Mn<sub>2</sub>Ga<sub>5</sub> (P4/mbm), +3.6% biaxial strain in the (110) plane by r2SCAN (remark: doubtful) → energy relative to the unstrained cell 17.32 meV/atom, mean in-plane stress, positive in tension 3.839 GPa
NbVO5 (P4/nmm), +1% uniaxial strain along [001] by r2SCAN → energy relative to the unstrained cell 0.219 meV/atom, uniaxial stress, positive in tension 0.806 GPa
thortveitite-type In2Ge2O7 (C2/m), -3.6% biaxial strain in the (100) plane, other dimensions held by r2SCAN → energy relative to the unstrained cell 36.48 meV/atom, mean in-plane stress, positive in tension -12.69 GPa
Mn<sub>4</sub>Ru<sub>8</sub>SbAs<sub>3</sub> (Pm-3m), -2.25% uniaxial strain along [001] by PET-OMat-S (machine-learned potential) → energy relative to the unstrained cell 4.111 meV/atom, uniaxial stress, positive in tension -4.191 GPa
ZnSnCl<sub>6</sub> (R-3), -1.5% biaxial strain in the (0001) plane by PET-OMat-S (machine-learned potential) → energy relative to the unstrained cell 1.272 meV/atom, mean in-plane stress, positive in tension -0.568 GPa
Hf<sub>2</sub>SSe<sub>3</sub> (P3m1), -3% biaxial strain in the (0001) plane, other dimensions held by rev-vdW-DF2 → energy relative to the unstrained cell 21.05 meV/atom, mean in-plane stress, positive in tension -4.637 GPa
CoNiP (P4/nmm), +3% biaxial strain in the (100) plane, other dimensions held by MACE-MPA-0 (machine-learned potential) → energy relative to the unstrained cell 26.81 meV/atom, mean in-plane stress, positive in tension 12.16 GPa
GeAsSe (Pnna), +0.75% biaxial strain in the (001) plane by PET-MAD-S 1.6+D3(BJ) (machine-learned potential) → energy relative to the unstrained cell 0.791 meV/atom, mean in-plane stress, positive in tension 0.652 GPa
Y<sub>5</sub>Nb<sub>2</sub>O<sub>12</sub> (C2/m), +2% biaxial strain in the (001) plane by MACE-MPA-0 (machine-learned potential) → energy relative to the unstrained cell 8.341 meV/atom, mean in-plane stress, positive in tension 4.708 GPa
Ba<sub>2</sub>TiSnO<sub>6</sub> (Fm-3m), -2.25% biaxial strain in the (001) plane, other dimensions held by SevenNet-l3i5 (machine-learned potential) → energy relative to the unstrained cell 16.70 meV/atom, mean in-plane stress, positive in tension -9.097 GPa
ZrTa4Mo (Amm2), +3% biaxial strain in the (010) plane, other dimensions held by CHGNet 0.3.0 (machine-learned potential) → energy relative to the unstrained cell 37.29 meV/atom, mean in-plane stress, positive in tension 10.01 GPa
C5H4F2OS2 (C2/c), +0.5% biaxial strain in the (100) plane by rVV10 → energy relative to the unstrained cell 0.068 meV/atom, mean in-plane stress, positive in tension 0.171 GPa
α-NbO<sub>2</sub> (I4<sub>1</sub>/a), +1% biaxial strain in the (001) plane by MACE-MPA-0 (machine-learned potential) → energy relative to the unstrained cell 2.100 meV/atom, mean in-plane stress, positive in tension 2.731 GPa
HfPd<sub>8</sub> (I4/mmm), +3% uniaxial strain along [001], other dimensions held by PET-OMat-S (machine-learned potential) → energy relative to the unstrained cell 8.124 meV/atom, uniaxial stress, positive in tension 5.398 GPa
Ir<sub>3</sub>Te<sub>4</sub> (R-3m), +1.6% biaxial strain in the (11-20) plane, other dimensions held by r2SCAN (remark: doubtful: two programs disagree under PBEsol) → energy relative to the unstrained cell 4.018 meV/atom
TaNb<sub>2</sub>Ni<sub>2</sub>Al<sub>7</sub> (Cm), +1.5% uniaxial strain along [010] by PET-OMat-S (machine-learned potential) → energy relative to the unstrained cell 2.775 meV/atom, uniaxial stress, positive in tension 3.696 GPa
C<sub>12</sub>H<sub>10</sub>Cl<sub>2</sub>HgN<sub>2</sub>O<sub>4</sub> (P-1), -3% biaxial strain in the (001) plane by rVV10 → energy relative to the unstrained cell 1.765 meV/atom, mean in-plane stress, positive in tension -0.883 GPa
Ta4Pt5Pd (P4/mmm), +4.5% uniaxial strain along [100] by r²SCAN+rVV10 (remark: doubtful) → energy relative to the unstrained cell 25.75 meV/atom
CsCl-type RhIn (Pm-3m), +1% biaxial strain in the (110) plane by SevenNet-0 (machine-learned potential) → energy relative to the unstrained cell 2.045 meV/atom, mean in-plane stress, positive in tension 1.862 GPa
CsBrF<sub>6</sub> (R-3m), +1.5% uniaxial strain along [0001] by PET-MAD-S 1.6+D3(BJ) (machine-learned potential) → energy relative to the unstrained cell 0.216 meV/atom, uniaxial stress, positive in tension 0.248 GPa
A15 Ti<sub>3</sub>Ir, +1% uniaxial strain along [001] by MACE-MPA-0 (machine-learned potential) → energy relative to the unstrained cell 0.433 meV/atom, uniaxial stress, positive in tension 0.921 GPa
YbPd<sub>2</sub>Pt (P4/mmm), +1.6% biaxial strain in the (001) plane by r2SCAN → energy relative to the unstrained cell 4.554 meV/atom
Sb<sub>4</sub>Te<sub>3</sub> (R-3m), +1.8% shear strain between [11-20] and [0001] by PET-OMat-S (machine-learned potential) → energy relative to the unstrained cell 0.499 meV/atom, shear stress 0.264 GPa
beta-Be<sub>3</sub>N<sub>2</sub>, +3% biaxial strain in the (0001) plane by PET-OMAD-S (machine-learned potential) → energy relative to the unstrained cell 20.64 meV/atom, mean in-plane stress, positive in tension 15.24 GPa